DFT-r2SCAN run on δ′-Ti2N finished: Ti c-axis RMS displacement at 298 K = 0.057 Å, root-mean-square displacement of titanium perpendicular to the c axis at 298 K = 0.069 Å, N c-axis RMS displacement at 298 K = 0.061 Å, root-mean-square displacement of nitrogen perpendicular to the c axis at 298 K = 0.061 Å
DFT-r2SCAN run on BaNbO2N [#99] finished: N c-axis RMS displacement at 298 K = 0.073 Å, root-mean-square displacement of nitrogen perpendicular to the c axis at 298 K = 0.089 Å
r2SCAN+rVV10 run on BiGa2AlSe6 [#15] finished: r.m.s. amplitude of vibration of aluminum parallel to the a axis at 298 K = 0.154 Å, b-axis RMS displacement of Al at 298 K = 0.125 Å, Al c-axis RMS displacement at 298 K = 0.124 Å, r.m.s. amplitude of vibration of selenium parallel to the a axis at 298 K = 0.157 Å, b-axis RMS displacement of Se at 298 K = 0.142 Å, Se c-axis RMS displacement at 298 K = 0.151 Å
DFT-r2SCAN run on MgZn2WN4 [I-42m] finished: Mg c-axis RMS displacement at 298 K = 0.087 Å, root-mean-square displacement of magnesium perpendicular to the c axis at 298 K = 0.073 Å, Zn c-axis RMS displacement at 298 K = 0.079 Å, root-mean-square displacement of zinc perpendicular to the c axis at 298 K = 0.078 Å, W c-axis RMS displacement at 298 K = 0.059 Å, root-mean-square displacement of tungsten perpendicular to the c axis at 298 K = 0.054 Å
r2SCAN+rVV10 run on NaB3H8 [Pmn21] finished: r.m.s. amplitude of vibration of sodium parallel to the a axis at 298 K = 0.238 Å, b-axis RMS displacement of Na at 298 K = 0.173 Å, Na c-axis RMS displacement at 298 K = 0.180 Å, r.m.s. amplitude of vibration of boron parallel to the a axis at 298 K = 0.152 Å, b-axis RMS displacement of B at 298 K = 0.136 Å, B c-axis RMS displacement at 298 K = 0.164 Å
r2SCAN+U run on NiC2O4 [P21/c] finished: r.m.s. amplitude of vibration of nickel parallel to the a axis at 298 K = 0.062 Å, b-axis RMS displacement of Ni at 298 K = 0.087 Å, Ni c-axis RMS displacement at 298 K = 0.086 Å, r.m.s. amplitude of vibration of carbon parallel to the a axis at 298 K = 0.066 Å, b-axis RMS displacement of C at 298 K = 0.081 Å, C c-axis RMS displacement at 298 K = 0.080 Å
DFT-r2SCAN run on MgZn2TeO6 [#15] finished: r.m.s. amplitude of vibration of tellurium parallel to the a axis at 298 K = 0.068 Å, b-axis RMS displacement of Te at 298 K = 0.063 Å, Te c-axis RMS displacement at 298 K = 0.072 Å, r.m.s. amplitude of vibration of oxygen parallel to the a axis at 298 K = 0.094 Å, b-axis RMS displacement of O at 298 K = 0.088 Å, O c-axis RMS displacement at 298 K = 0.093 Å
DFT-r2SCAN run on Be2GeSiP4 [#82] finished: P c-axis RMS displacement at 298 K = 0.072 Å, root-mean-square displacement of phosphorus perpendicular to the c axis at 298 K = 0.072 Å
DFT-r2SCAN run on RhSbS [#29] finished: r.m.s. amplitude of vibration of sulfur parallel to the a axis at 298 K = 0.066 Å, b-axis RMS displacement of S at 298 K = 0.065 Å, S c-axis RMS displacement at 298 K = 0.067 Å
r2SCAN+rVV10 run on ScSbSe3 [#11] finished: r.m.s. amplitude of vibration of selenium parallel to the a axis at 298 K = 0.102 Å, b-axis RMS displacement of Se at 298 K = 0.096 Å, Se c-axis RMS displacement at 298 K = 0.106 Å
DFT-r2SCAN run on Ba2AgF8 [#71] finished: r.m.s. amplitude of vibration of silver parallel to the a axis at 298 K = 0.107 Å, b-axis RMS displacement of Ag at 298 K = 0.094 Å, Ag c-axis RMS displacement at 298 K = 0.100 Å, r.m.s. amplitude of vibration of barium parallel to the a axis at 298 K = 0.100 Å, b-axis RMS displacement of Ba at 298 K = 0.097 Å, Ba c-axis RMS displacement at 298 K = 0.109 Å
DFT-r2SCAN run on FrClF4 [#15] finished: r.m.s. amplitude of vibration of fluorine parallel to the a axis at 298 K = 0.220 Å, b-axis RMS displacement of F at 298 K = 0.241 Å, F c-axis RMS displacement at 298 K = 0.266 Å
DFT-r2SCAN run on ZrCr2 [#63] finished: r.m.s. amplitude of vibration of zirconium parallel to the a axis at 298 K = 0.080 Å, b-axis RMS displacement of Zr at 298 K = 0.080 Å, Zr c-axis RMS displacement at 298 K = 0.079 Å, r.m.s. amplitude of vibration of chromium parallel to the a axis at 298 K = 0.075 Å, b-axis RMS displacement of Cr at 298 K = 0.083 Å, Cr c-axis RMS displacement at 298 K = 0.079 Å
r2SCAN+rVV10 run on C6H4HgN4S2 [#15] finished: r.m.s. amplitude of vibration of sulfur parallel to the a axis at 298 K = 0.166 Å, b-axis RMS displacement of S at 298 K = 0.192 Å, S c-axis RMS displacement at 298 K = 0.173 Å
DFT-r2SCAN run on MgGaAlS4 [#82] finished: S c-axis RMS displacement at 298 K = 0.108 Å, root-mean-square displacement of sulfur perpendicular to the c axis at 298 K = 0.102 Å
DFT-r2SCAN run on Ti5Ge3 [#193] finished: Ti c-axis RMS displacement at 298 K = 0.071 Å, root-mean-square displacement of titanium perpendicular to the c axis at 298 K = 0.067 Å, Ge c-axis RMS displacement at 298 K = 0.073 Å, root-mean-square displacement of germanium perpendicular to the c axis at 298 K = 0.063 Å
r2SCAN+rVV10 run on Ca(ClO2)2 [#68] finished: r.m.s. amplitude of vibration of oxygen parallel to the a axis at 298 K = 0.102 Å, b-axis RMS displacement of O at 298 K = 0.135 Å, O c-axis RMS displacement at 298 K = 0.104 Å
r2SCAN+rVV10 run on Ba4CaTe5 [#166] finished: Ba c-axis RMS displacement at 298 K = 0.111 Å, root-mean-square displacement of barium perpendicular to the c axis at 298 K = 0.108 Å, Ca c-axis RMS displacement at 298 K = 0.115 Å, root-mean-square displacement of calcium perpendicular to the c axis at 298 K = 0.120 Å, Te c-axis RMS displacement at 298 K = 0.110 Å, root-mean-square displacement of tellurium perpendicular to the c axis at 298 K = 0.110 Å
DFT-r2SCAN run on LaMnSbO [#129] finished: O c-axis RMS displacement at 298 K = 0.102 Å, root-mean-square displacement of oxygen perpendicular to the c axis at 298 K = 0.083 Å
DFT-r2SCAN run on NaAlGe [P4/nmm] finished: Na c-axis RMS displacement at 298 K = 0.133 Å, root-mean-square displacement of sodium perpendicular to the c axis at 298 K = 0.146 Å, Al c-axis RMS displacement at 298 K = 0.111 Å, root-mean-square displacement of aluminum perpendicular to the c axis at 298 K = 0.091 Å, Ge c-axis RMS displacement at 298 K = 0.099 Å, root-mean-square displacement of germanium perpendicular to the c axis at 298 K = 0.097 Å
r2SCAN+U run on La2MnO6 [#15] finished: r.m.s. amplitude of vibration of lanthanum parallel to the a axis at 298 K = 0.084 Å, b-axis RMS displacement of La at 298 K = 0.075 Å, La c-axis RMS displacement at 298 K = 0.073 Å, r.m.s. amplitude of vibration of manganese parallel to the a axis at 298 K = 0.082 Å, b-axis RMS displacement of Mn at 298 K = 0.077 Å, Mn c-axis RMS displacement at 298 K = 0.078 Å
DFT-r2SCAN run on Sr5(AsO4)3Cl [P63/m] finished: Sr c-axis RMS displacement at 298 K = 0.082 Å, root-mean-square displacement of strontium perpendicular to the c axis at 298 K = 0.101 Å, As c-axis RMS displacement at 298 K = 0.079 Å, root-mean-square displacement of arsenic perpendicular to the c axis at 298 K = 0.079 Å, O c-axis RMS displacement at 298 K = 0.116 Å, root-mean-square displacement of oxygen perpendicular to the c axis at 298 K = 0.126 Å
DFT-r2SCAN run on Ca2PtAlO6 [#14] finished: r.m.s. amplitude of vibration of aluminum parallel to the a axis at 298 K = 0.062 Å, b-axis RMS displacement of Al at 298 K = 0.062 Å, Al c-axis RMS displacement at 298 K = 0.061 Å, r.m.s. amplitude of vibration of oxygen parallel to the a axis at 298 K = 0.074 Å, b-axis RMS displacement of O at 298 K = 0.076 Å, O c-axis RMS displacement at 298 K = 0.075 Å
DFT-r2SCAN run on Ca3ZnGe5O14 [#150] finished: Ca c-axis RMS displacement at 298 K = 0.084 Å, root-mean-square displacement of calcium perpendicular to the c axis at 298 K = 0.101 Å, Zn c-axis RMS displacement at 298 K = 0.074 Å, root-mean-square displacement of zinc perpendicular to the c axis at 298 K = 0.095 Å, Ge c-axis RMS displacement at 298 K = 0.075 Å, root-mean-square displacement of germanium perpendicular to the c axis at 298 K = 0.082 Å